Task: estimate the r2SCAN+rVV10 result for the reaction Zr(NH3)2* + 4 F* → ZrF4(NH3)2(g) at the added Zr atom (originally bonded to 6 F) on β-ZrF4(100) with one extra ZrF4 unit (1.54 nm² cell) (remark: not checked against measurements).
Answer: desorption energy of the etch product 3.27 eV

Q: What does DFT-r2SCAN give for an O atom (bonded to 3 In; 2.85 Å from the defect) at an O vacancy holding one H (charge +1; as H on metal; the missing O was bonded to 3 In; nearest metals In at 2.0 Å, In at 2.2 Å, In at 2.5 Å, In at 3.2 Å and In at 3.7 Å) in a-In2O3 (remark: such values missed their lab check; a learned potential made the glass)?
A: The quadrupole coupling C_Q of ¹⁷O is 4.27 MHz and the field-gradient asymmetry η is 0.84.

Task: estimate the DFT-r2SCAN result for the fcc Cu Σ13 (320)[001] symmetric tilt GB with Zn at the boundary (substituting for Cu, 1.45 solute atoms per nm²).
Answer: shortest Zn-Cu distance 2.67 Å, Bader charge of the Zn solute 0.29 e and expansion normal to the boundary, relative to the clean one 0.03 Å

Q: What does r2SCAN+rVV10 give for the etch step (*Ge)(*Si)SiCl2 + Cl(g) → (*Si)SiCl3 + *Ge• (Cl• breaking the Si-Ge back bond, from the Si side; once the site has reacted with 1 Cl2) on Cl-terminated Si0.5Ge0.5(100)-(2×1) surface with one Cl per dimer atom (1.22 nm² cell) (remark: this method missed its lab check on barriers; includes the strain of a crowded layer; its electronic state is in doubt; one random arrangement of the alloy; semilocal DFT tends to lower or remove radicals' barriers; the saddle covers only a later part of the step; the saddle covers only part of the step)?
A: The reverse barrier is 0.85 eV.

Q: What does PBEsol (partly with r2SCAN force constants) + T-matrix and Boltzmann transport give for B_P in zinc-blende aluminum phosphide (charge -2, no free-carrier scattering, 1e20 defects/cm³, 300 K, relaxation-time approximation) (remark: the same calculation in r2SCAN missed its lab check on dopants that give free carriers; the defect's scattering is probably a little low)?
A: The phonon frequency (below which 50% of the heat is carried) is 2.3 THz and the phonon mean free path (below which 50% of the heat is carried) is 340 nm.

Task: estimate the HSE06 on r2SCAN geometries result for a Zn atom (bonded to 4 O; 2.46 Å from the defect) at interstitial H (charge -1; as a hydroxyl; nearest metals Zn at 2.4 Å, Zn at 2.5 Å, Zn at 2.7 Å, In at 3.2 Å and Ga at 3.3 Å) in amorphous InGaZnO4 with a low mass density of 5.53 g cm⁻³ (remark: such values missed their lab check; a learned potential made the glass; it may ionize in a larger cell; metals trap two of the electrons, and in HSE06 such forms are almost never as stable as charge +1; includes a lasting rearrangement of the glass).
Answer: quadrupole coupling C_Q of ⁶⁷Zn 38.4 MHz

Q: What does rev-vdW-DF2 give for CCHCHCCHC* → CCHCHC* + CHC* on Rh(111) precovered with 4.0 N atoms/nm² (1.01 nm² cell) (remark: not checked against measurements; the layer rearranges into a higher form than its reference, and a lower one may exist)?
A: The reaction energy (each species adsorbed separately) is 0.47 eV.

Task: estimate the DFT-HSE06 result for a Si atom (bonded to 1 H at 1.48 Å, 1 O at 1.66 Å and 2 Si at 2.31 to 2.33 Å; 0.6 Å into the Si from the Si/SiO2 interface at the channel's upper face) in a stack of Hf0.5Zr0.5O2/SiO2 on Si(001) (remark: one small model of the interface).
Answer: intrinsic-atomic-orbital (IAO) charge of Si (ground state) 0.67 e

Q: What does rev-vdW-DF2 give for Zr-substitutional Nb in freestanding ML 1T-ZrS2 (remark: such values missed their lab check)?
A: The transition level above valence band (-1/-2) is 1.53 eV, the transition level below conduction band (-1/-2) is -0.39 eV and the transition level relative to the vacuum level (-1/-2) is -5.06 eV.

Q: What does DFT-r2SCAN give for Zn_Al in L12 scandium trialuminide (No. 221) (remark: not checked against measurements)?
A: The lowest principal value of the elastic dipole (positive if it expands the crystal) is -1.0 eV, the middle principal value of the elastic dipole (positive if it expands the crystal) is -0.5 eV and the highest principal value of the elastic dipole (positive if it expands the crystal) is -0.5 eV.

Task: estimate the PBEsol ΔSCF on r2SCAN+rVV10 geometries result for a C atom (in C4H9S; bonded to 2 H, C and S) of reacted BuSH (split into C4H9S (on Co) and H (on Co)) on uncovered (0001) face of cobalt (coverage 1.19 per nm²) (remark: its lab check passed, but had no case like this; other products may be lower).
Answer: core-level C 1s binding energy (from the Fermi level, calibrated to one measured line) 284.65 eV

Task: estimate the rev-vdW-DF2//r2SCAN+rVV10 result for the reaction O-H* + Hf(NO3)4 → O-Hf(NO3)3* + HNO3 at a full inhibitor layer of acetic acid (bound by AcOH + OH* → C2H3O2* + H2O; 3.4 per nm²), less one molecule per cell, on a-SiO2 slab with 4.1 surface OH per nm² (1.45 nm² cell) (remark: not checked against measurements; one patch of a glass that a learned potential made; the slab has a lower form).
Answer: transition-state energy (relative to the separated reactants) -0.40 eV, activation barrier (from the adsorbed state) 0.81 eV, shift of the transition-state energy by the inhibitor (inhibited less uninhibited surface, each at its best site) -0.15 eV, reaction energy (from the separated reactants to the adsorbed products) -0.43 eV and reaction energy (from the separated reactants to the separated products) -0.04 eV

Task: estimate the transition-state theory on rev-vdW-DF2//r2SCAN+rVV10 result for the reaction O-H* + MoO2Br2 → O-MoO2Br* + HBr at a full inhibitor layer of acetylacetone (enol) (bound by Hacac + OH* → C5H7O2* + H2O; 3.6 per nm²), less one molecule per cell, on amorphous Al2O3 with 7.2 OH per nm² (1.11 nm² cell, gas at 10 Pa) (remark: not checked against measurements; an unconfirmed saddle; one patch of a glass that a learned potential made; the slab has a lower form; with estimated vibrations).
Answer: log10 of the net rate per site in s⁻¹, ignoring competing reactions (250 °C) 2.1, log10 of the net rate per site in s⁻¹, ignoring competing reactions (400 °C) 1.5 and log10 of the net rate per site in s⁻¹, ignoring competing reactions (550 °C) 1.1

Task: estimate the r2SCAN ΔSCF on r2SCAN+rVV10 geometries result for a surface Zn atom (bonded to 4 O; 1.3 Å below the adsorbate-free surface's top heavy atom; one of 2 alike) beside intact adsorbed acetic acid on hydroxylated (0001) surface of wurtzite ZnO with 5.6 bridging OH groups per nm² (coverage 0.92 per nm²) (remark: the slab has an unscreened polarization field; the slab's own field lowers the top's lines by roughly 0.2 eV against the substrate's; its calibration, in a metal, may not carry over; at best metastable, as a reacted form is lower; a bond of the surface opens).
Answer: core-level Zn 2p3/2 binding energy (from the vacuum level of the adsorbate-free surface, calibrated to one measured line) 1024.48 eV

Q: What does LDA on r2SCAN geometries give for the intrinsic I2 fault on the (0001) plane in hexagonal hafnium (No. 194) (under 2% tensile biaxial strain in the plane) (remark: not checked against measurements)?
A: The fault energy is 358 mJ/m².

Task: estimate the DD-RSH-CAM result for Ti_Y in monoclinic YAl3N4 (No. 8) (an ordered alloy) (remark: less sure for a partly filled d or f shell; this method missed its lab check).
Answer: transition level above valence band (+1/0) 3.63 eV and transition level below conduction band (+1/0) 0.64 eV

Task: estimate the binary-encounter-Bethe (BEB) theory on Hartree-Fock orbitals with an ωB97M-V threshold result for gaseous Al(EtCp) (name: (ethylcyclopentadienyl)aluminium) (remark: not checked against measurements).
Answer: peak total electron-impact ionization cross section 19.2 Å² and electron energy at the peak of the ionization cross section 67 eV

Q: What does RPBE on r2SCAN+rVV10 geometries give for a wurtzite AlN(0001) film sandwiched between Co-terminated CoSi2(001) electrodes under short-circuit conditions (8 cation planes thick, fluorite-type CoSi2 strained to fit the film, abrupt single-domain model) (remark: not checked against measurements; an electrode reconstructed)?
A: The out-of-plane electric field in the film (negative if it opposes the polarization) is -7.5 MV/cm.

Q: What does scalar-relativistic r2SCAN give for a free pair of neutral manganese and copper atoms (lowest electronic state found)?
A: The energy of the next electron configuration found above the lowest (0.25 Å apart) is 0.69 eV, the energy of the next electron configuration found above the lowest (0.3 Å apart) is 0.23 eV, the energy of the next electron configuration found above the lowest (0.45 Å apart) is 0.51 eV, the energy of the next electron configuration found above the lowest (0.5 Å apart) is 0.17 eV, the energy of the next electron configuration found above the lowest (0.6 Å apart) is 0.08 eV and the energy of the next electron configuration found above the lowest (0.8 Å apart) is 0.83 eV.

Q: What does DFT-r2SCAN give for wurtzite Al0.67Sc0.33N with Y on 8.33% of the cation sites ((0001) film at +2% biaxial strain, one quasi-random Al28Sc16Y4N48 cell, uniform polarization reversal through the layered hexagonal structure) (remark: the same calculation in r2SCAN+rVV10 missed its lab check; real films switch at far lower fields)?
A: The intrinsic coercive field from the path's steepest slope (forward) is 14.7 MV/cm and the intrinsic coercive field from the path's steepest slope (backward) is 14.8 MV/cm.

Q: What does DFT-PBEsol give for an ordered alloy formed by replacing 1 out of every 16 Si atoms with Zn in silicon (No. 227) (neutral Si15Zn cell of symmetry F-43m, in tension along [111], other stresses relaxed)?
A: The true tensile stress (at 15% tensile strain) is 17.1 GPa, the true tensile stress (at 17.5% tensile strain) is 18.4 GPa, the true tensile stress (at 20% tensile strain) is 18.8 GPa and the true tensile stress (at 22.5% tensile strain) is 18.4 GPa.

Task: estimate the r2SCAN-D4/SMD//B3LYP-D4 with no outer waters result for the aqueous equilibrium [MoO2(HPO4)(OH)(H2O)2]⁻ + H3PO4 ⇌ [MoO2(H2PO4)2(OH)(H2O)]⁻ + H2O (ligand, in any protonation state: phosphate) (remark: not checked against measurements, and ωB97M-V/SMD's mean absolute error on binding constants is 8.1 log units).
Answer: log10 of the equilibrium constant at 25 °C 4.5

Task: estimate the DFT-PBEsol result for La10Si8O3 (P6/mmm) (r2SCAN structure).
Answer: ballistic conductance per area (across the (0001) plane) 0.237 ×10¹⁵ S/m², ballistic conductance per area (across the (10-10) plane) 0.213 ×10¹⁵ S/m², ballistic conductance per area (across the (11-20) plane) 0.212 ×10¹⁵ S/m² and ballistic conductance per area (across the (10-11) plane) 0.243 ×10¹⁵ S/m²

Q: What does r2SCAN+rVV10//rev-vdW-DF2 give for HCN adsorbed on Si-terminated ZrSi2(021) (axes c < a < b) (remark: the same calculation in rev-vdW-DF2 missed its lab check on binding energies)?
A: The harmonic free energy of adsorption at 10 Pa (200 °C) is -0.66 eV, the harmonic free energy of adsorption at 10 Pa (300 °C) is -0.39 eV and the harmonic free energy of adsorption at 10 Pa (400 °C) is -0.13 eV.